Calculated properties

When ZnSnF<sub>6</sub> (R-3, No. 148) is calculated with r2SCAN, the hole effective mass in the ab plane is 4.1 mₑ and the hole mass parallel to the c-axis is 2.5 mₑ.